Computed values

| formula | space group | system | experimental value | functional | remark | surface energy σ [J/m^2] |
|---|---|---|---|---|---|---|
| Hf2TiN3 | Immm | (001) surface, 18.7 Å film | - | DFT-PBEsol | - | 3.15 |
| BiGe2SbTe5(010) surface | Cm | 9.1 Å thin film | - | DFT (r2SCAN) | - | 0.20 |
| MgZn5O6 | P31m | (10-10) surface, 4.9 Å film | - | DFT-PBEsol | - | 1.09 |
| Bi2O6Zn(001) surface | P42/mnm | 14.9 Å thin film | - | DFT-PBE | - | 1.41 |
| Ti2RuCu | P4/mmm | (110) surface, 6.5 Å film | - | DFT-PBEsol | - | 2.14 |
| AsBrCd2(11-20) surface | P3m1 | 4.2 Å thin film | - | DFT-PBE | doubtful: it includes the strain energy of another functional's geometry | 0.18 |
| rhombohedral Bi(10-11) surface | - | 11.3 Å thin film | Bi (phase not stated): mean surface energy = 0.5 J/m² (513 K) | BLYP | doubtful: it includes the strain energy of another functional's geometry | 0.05 |
| alpha-cristobalite-like CO2 | P41212 | (100) surface, 6.0 Å film | - | MACE-MPA-0 (machine-learned potential) | - | -0.71 |
| AlGaIn2P4(010) surface | Cm | 6.0 Å thin film | - | DFT-PBEsol | - | 0.73 |
| Li2SbNbO6 | Amm2 | (010) surface, 10.0 Å film | - | DFT-PBEsol | - | 0.15 |
| AlNi(11-20) surface | R-3m | 8.1 Å thin film | - | DFT-PBEsol | - | 1.93 |
| Ir3Ni2(100) surface | C2/m | 7.5 Å thin film | - | SevenNet-l3i5 (machine-learned potential) | - | 2.54 |
| WN | P63mc | (10-10) surface, 5.1 Å film | - | rev-vdW-DF2 | - | 1.51 |
| sinoite (N2OSi2) | - | (010) face, 5.5 Å thin film | - | DFT-PBE | - | 1.99 |
| Si3C | R3m | (11-20) surface, 6.8 Å film | - | Tersoff (force field) | - | 0.97 |
| AsFeLi(100) surface | P4/nmm | 9.3 Å thin film | - | DFT-PBE | doubtful | 1.41 |
| corundum-type O3Ti2(10-11) surface | R-3c | 8.3 Å thin film | - | DFT-PBEsol | - | 1.78 |
| fcc Cu(111) surface | - | 8.4 Å thin film | Cu (Fm-3m): mean surface energy = 1.65 J/m² | r²SCAN+D3(BJ) | doubtful: it includes the strain energy of another functional's geometry | 2.00 |
| O2Si(110) surface | C2221 | 4.4 Å thin film | O2Si (amorphous): mean surface energy = 0.26 J/m² (296 K, total surface energy (enthalpy), heat of solution) | DFT-PBEsol | - | 0.54 |
| rock-salt ClRb(001) surface | - | 16.4 Å thin film | - | DFT-PBE | doubtful: it includes the strain energy of another functional's geometry | 0.10 |
| WMo | Cmme | (110) surface, 9.0 Å film | - | PET-OMat-S (machine-learned potential) | - | 3.16 |
| O6Pb2TiZr(010) surface | Amm2 | 12.0 Å thin film | - | DFT-PBEsol | - | 0.82 |
| Nb3Te4(0001) surface | P63/m | 5.5 Å thin film | - | DFT-PBE | - | 0.68 |
| CoNi(10-10) surface | R-3m | 4.2 Å thin film | - | DFT-PBEsol | - | 2.75 |
| Ni3Sn2Sb2 | C2/m | (001) surface, 15.1 Å film | - | DFT (r2SCAN) | doubtful: it includes the strain energy of another functional's geometry | 0.71 |
| InN3Sc2(100) surface | C2/m | 13.6 Å thin film | - | MACE-MPA-0 (machine-learned potential) | - | 1.02 |
| PdSe2 | Pa-3 | (010) surface, 6.3 Å film | - | DFT (r2SCAN) | doubtful: it includes the strain energy of another functional's geometry | 0.06 |
| Mo4Ta(110) surface | I4/m | 5.0 Å thin film | - | DFT (LDA) | - | 3.61 |
| GeMgN2(11-20) surface | P3m1 | 4.9 Å thin film | - | r²SCAN+D3(BJ) | - | 1.65 |
| α-H2Mg(001) surface | P42/mnm | 4.5 Å thin film | - | DFT (r2SCAN) | - | 0.89 |
| Pd2GeSi | Pmc21 | (010) surface, 12.3 Å film | - | PET-OMat-S (machine-learned potential) | - | 1.29 |
| GeHfNiSi(100) surface | Pmn21 | 7.8 Å thin film | - | DFT-PBEsol | - | 1.43 |